Compound & System & Method & Remark & Hf 4f7/2 XPS binding energy referred to the vacuum level of the surface before adsorption and calibrated to a single measured peak [eV] \\
\hline
bare m-HfO2(-111) surface & surface Hf atom (bonded to 6 O, and to Cl of the adsorbate; 1.4 Å below the adsorbate-free surface's top heavy atom; one of 4 alike) beside intact adsorbed ZrCl4, coverage 0.76 per nm² & HSE06 ΔSCF on r2SCAN+rVV10 geometries & its lab check passed, but had no case like this; partly dissociated, with a bond stretched by over 18%; its calibration, in a metal, may not carry over; less sure for a transition metal in a compound & 21.59 \\